{"compound": "orthorhombic InN4Sc2Y", "space_group": "#25", "method": "r2SCAN meta-GGA", "distance from In to its farthest first-shell neighbor [Å]": 2.419}
{"compound": "monoclinic Al3As5In3P", "space_group": "#8", "system": "-1.5% uniaxial strain along [001]", "method": "GGA-PBEsol", "distance from In to its farthest first-shell neighbor [Å]": 2.637, "strain averaged over the two transverse directions [%]": 0.410}
{"compound": "In2Al2AsPSb2", "space_group": "Pmm2", "system": "-4.5% uniaxial strain along [100]", "method": "GGA-PBE", "distance from In to its farthest first-shell neighbor [Å]": 2.795, "strain averaged over the two transverse directions [%]": 1.324}
{"compound": "monoclinic Al2As3GaIn3P3", "space_group": "#8", "system": "-3% uniaxial strain along [001]", "method": "GGA-PBEsol", "distance from In to its farthest first-shell neighbor [Å]": 2.607, "strain averaged over the two transverse directions [%]": 0.842}
{"compound": "orthorhombic InN2Sc", "space_group": "#33", "system": "-1.2% uniaxial strain along [100]", "method": "GGA-PBEsol", "distance from In to its farthest first-shell neighbor [Å]": 2.176, "strain averaged over the two transverse directions [%]": 0.479}
{"compound": "monoclinic AuCuIn2O4", "space_group": "#12", "system": "-0.8% uniaxial strain along [100]", "method": "GGA-PBEsol", "distance from In to its farthest first-shell neighbor [Å]": 2.194, "strain averaged over the two transverse directions [%]": 0.357}
{"compound": "monoclinic InN5Sc4", "space_group": "#12", "system": "+0.8% uniaxial strain along [001]", "method": "GGA-PBEsol", "distance from In to its farthest first-shell neighbor [Å]": 2.319, "strain averaged over the two transverse directions [%]": -0.155}
{"compound": "orthorhombic Ag3Au2In3", "space_group": "#25", "system": "-1.5% uniaxial strain along [100]", "method": "GGA-PBEsol", "distance from In to its farthest first-shell neighbor [Å]": 3.127, "strain averaged over the two transverse directions [%]": 0.535}
{"compound": "monoclinic GaIn3P4", "space_group": "#8", "system": "+1% uniaxial strain along [001]", "method": "r2SCAN meta-GGA", "distance from In to its farthest first-shell neighbor [Å]": 2.590, "strain averaged over the two transverse directions [%]": -0.248}
{"compound": "monoclinic In3SSe2", "space_group": "#8", "system": "+2% biaxial strain in the (100) plane", "method": "PBE+D3(BJ)", "distance from In to its farthest first-shell neighbor [Å]": 2.809, "strain perpendicular to the (100) plane [%]": -1.170}
{"compound": "InGaAlAs3", "space_group": "Imm2", "system": "-1.5% biaxial strain in the (100) plane", "method": "GGA-PBE", "distance from In to its farthest first-shell neighbor [Å]": 2.633, "strain perpendicular to the (100) plane [%]": 0.922}
{"compound": "orthorhombic BiCu6In", "space_group": "#25", "system": "+2.4% biaxial strain in the (001) plane", "method": "GGA-PBE", "distance from In to its farthest first-shell neighbor [Å]": 2.964, "strain perpendicular to the (001) plane [%]": -3.239}
{"compound": "orthorhombic GaIn3", "space_group": "#65", "method": "GGA-PBEsol", "distance from In to its farthest first-shell neighbor [Å]": 3.366}
{"compound": "monoclinic AlGaIn2O6", "space_group": "#8", "system": "-1% biaxial strain in the (001) plane", "method": "r2SCAN meta-GGA", "distance from In to its farthest first-shell neighbor [Å]": 2.342, "strain perpendicular to the (001) plane [%]": 0.893}
{"compound": "CuInW2O8", "space_group": "C2/c", "system": "+1.2% biaxial strain in the (100) plane", "method": "GGA-PBEsol", "distance from In to its farthest first-shell neighbor [Å]": 2.240, "strain perpendicular to the (100) plane [%]": -1.234}
{"compound": "orthorhombic In2N5Sc2Y", "space_group": "#44", "system": "-0.8% biaxial strain in the (001) plane", "method": "GGA-PBEsol", "distance from In to its farthest first-shell neighbor [Å]": 2.395, "strain perpendicular to the (001) plane [%]": 0.507}
{"compound": "InAl5P2As4", "space_group": "Pmm2", "system": "-1.2% biaxial strain in the (010) plane", "method": "GGA-PBEsol", "distance from In to its farthest first-shell neighbor [Å]": 2.572, "strain perpendicular to the (010) plane [%]": 0.844}
{"compound": "rhombohedral Au4BiIn", "space_group": "#146", "method": "GGA-PBEsol", "remark": "doubtful", "distance from In to its farthest first-shell neighbor [Å]": 3.547}
{"compound": "orthorhombic AsIn8P7", "space_group": "#42", "system": "+2% biaxial strain in the (001) plane", "method": "GGA-PBEsol", "distance from In to its farthest first-shell neighbor [Å]": 2.636, "strain perpendicular to the (001) plane [%]": -2.270}
{"compound": "AgZn2InSe4", "space_group": "Pm", "system": "-1.2% biaxial strain in the (001) plane", "method": "DFT-LDA", "distance from In to its farthest first-shell neighbor [Å]": 2.619, "strain perpendicular to the (001) plane [%]": 1.332}
{"compound": "monoclinic Al2InNi", "space_group": "#10", "system": "+2.4% biaxial strain in the (001) plane", "method": "GGA-PBE", "distance from In to its farthest first-shell neighbor [Å]": 3.127, "strain perpendicular to the (001) plane [%]": -1.333}
{"compound": "orthorhombic InNbO4 (indium orthoniobate)", "space_group": "#65", "system": "+2.4% biaxial strain in the (010) plane", "method": "GGA-PBEsol", "distance from In to its farthest first-shell neighbor [Å]": 2.197, "strain perpendicular to the (010) plane [%]": -1.362}
{"compound": "orthorhombic InSbSeTe2", "space_group": "#44", "system": "+1.2% biaxial strain in the (001) plane", "method": "GGA-PBEsol", "distance from In to its farthest first-shell neighbor [Å]": 3.171, "strain perpendicular to the (001) plane [%]": -1.062}
{"compound": "monoclinic Al4GaInN6", "space_group": "#8", "system": "+1.6% biaxial strain in the (100) plane", "method": "GGA-PBEsol", "distance from In to its farthest first-shell neighbor [Å]": 2.136, "strain perpendicular to the (100) plane [%]": -1.239}
{"compound": "monoclinic AlIn7N8", "space_group": "#6", "system": "+1% biaxial strain in the (001) plane", "method": "r2SCAN meta-GGA", "distance from In to its farthest first-shell neighbor [Å]": 2.276, "strain perpendicular to the (001) plane [%]": -0.743}
{"compound": "orthorhombic InBr (indium monobromide)", "space_group": "#63", "system": "-2% uniaxial strain along [100]", "method": "rev-vdW-DF2", "distance from In to its farthest first-shell neighbor [Å]": 3.841, "strain averaged over the two transverse directions [%]": 0.752}
{"compound": "monoclinic AlInN8Sc6", "space_group": "#10", "system": "-1% uniaxial strain along [010]", "method": "GGA-PBE", "distance from In to its farthest first-shell neighbor [Å]": 2.285, "strain averaged over the two transverse directions [%]": 0.207}
{"compound": "InS", "space_group": "C2/m", "system": "+1% biaxial strain in the (010) plane", "method": "PBE+D3(BJ)", "distance from In to its farthest first-shell neighbor [Å]": 2.795, "strain perpendicular to the (010) plane [%]": -0.644}
{"compound": "InAlPSb", "space_group": "Pmm2", "system": "at 1.5 GPa", "method": "GGA-PBEsol", "distance from In to its farthest first-shell neighbor [Å]": 3.225, "ΔV/V [%]": -2.119}
{"compound": "In5Sn", "space_group": "C2/m", "system": "-0.75% biaxial strain in the (010) plane", "method": "GGA-PBEsol", "distance from In to its farthest first-shell neighbor [Å]": 3.456, "strain perpendicular to the (010) plane [%]": 0.948}
{"compound": "monoclinic InN4Sc3", "space_group": "#12", "system": "+1% biaxial strain in the (001) plane", "method": "GGA-PBEsol", "distance from In to its farthest first-shell neighbor [Å]": 2.338, "strain perpendicular to the (001) plane [%]": -0.625}
{"compound": "monoclinic Co2In5Zr4", "space_group": "#10", "system": "-1.5% biaxial strain in the (001) plane", "method": "GGA-PBEsol", "distance from In to its farthest first-shell neighbor [Å]": 3.355, "strain perpendicular to the (001) plane [%]": 1.171}